Simulation summary

We ran HSE06 on the (v_Ga–Fᵢ) defect complex in GaN (gallium mononitride) (charge -1, spin 1/2, about C1 symmetry, nucleus: Ga with 4 N at 1.91 to 1.96 Å, 1.91 Å from the atom with the most spin) and found that its ⁶⁹Ga quadrupole coupling constant is 15.0 MHz, its η is 0.26, its spin-up minus spin-down electron count in the atom's Voronoi cell is -0.005 electrons, its integrated s spin density inside the atomic PAW sphere is -0.006 electrons, its site-projected net spin of p character (PAW sphere) is -0.012 electrons and its atomic d spin population ρd (PAW sphere) is 0.009 electrons.